Simulation summary

When YbSeO4 (Cmcm) is calculated with DFT-r2SCAN, the hyperbolic bandwidth is 0.05 eV and the average interband ε₂ between 800 and 2500 nm is 5.0.
We ran DFT-r2SCAN on Mg2Zn6Ga (P-3m1) and found that its hyperbolic bandwidth is 0.00 eV and its average interband ε₂ between 800 and 2500 nm is 70.
We ran DFT-r2SCAN on MoPd5Au4 (P4/mmm) and found that its hyperbolic bandwidth is 0.00 eV and its average interband ε₂ between 800 and 2500 nm is 49.
We ran DFT-r2SCAN on Sr5Ag4Zn (P4/mmm) and found that its hyperbolic bandwidth is 0.00 eV and its average interband ε₂ between 800 and 2500 nm is 9.0.
We ran DFT-r2SCAN on PtCuGa2 (P-1) and found that its hyperbolic bandwidth is 0.00 eV and its average interband ε₂ between 800 and 2500 nm is 45.
We ran DFT-r2SCAN on Y2AuGa2 (C2/m) and found that its hyperbolic bandwidth is 0.00 eV and its average interband ε₂ between 800 and 2500 nm is 36.
When SrRhBi2 (P4/nmm) is calculated with r²SCAN+rVV10, the hyperbolic bandwidth is 0.61 eV and the average interband ε₂ between 800 and 2500 nm is 19.
When MgIr (Cmmm) is calculated with DFT-r2SCAN, the hyperbolic bandwidth is 0.00 eV and the average interband ε₂ between 800 and 2500 nm is 37.
We ran DFT-r2SCAN on Mg6Pd5As (Immm) and found that its hyperbolic bandwidth is 0.00 eV and its average interband ε₂ between 800 and 2500 nm is 47.
When Y12Cu5Al (Immm) is calculated with DFT-r2SCAN, the hyperbolic bandwidth is 0.00 eV and the average interband ε₂ between 800 and 2500 nm is 42.
When Ca2NiIr3As4 (P-4m2) is calculated with DFT-r2SCAN, the hyperbolic bandwidth is 0.00 eV and the average interband ε₂ between 800 and 2500 nm is 37.
When Ca5MgNi4 (C2/m) is calculated with DFT-r2SCAN, the hyperbolic bandwidth is 0.00 eV and the average interband ε₂ between 800 and 2500 nm is 27.
We ran DFT-r2SCAN on Ni3Sn-type Ti3In and found that its hyperbolic bandwidth is 0.00 eV and its average interband ε₂ between 800 and 2500 nm is 47.
We ran DFT-r2SCAN on Rh3Zn2Al (Cmmm) and found that its hyperbolic bandwidth is 0.00 eV and its average interband ε₂ between 800 and 2500 nm is 15.
We ran DFT-r2SCAN on ZnSi2P3 (Imm2) and found that its hyperbolic bandwidth is 1.42 eV and its average interband ε₂ between 800 and 2500 nm is 0.95.
We ran DFT-r2SCAN on Sc2Cu3Ga (Fmmm) and found that its hyperbolic bandwidth is 0.00 eV and its average interband ε₂ between 800 and 2500 nm is 39.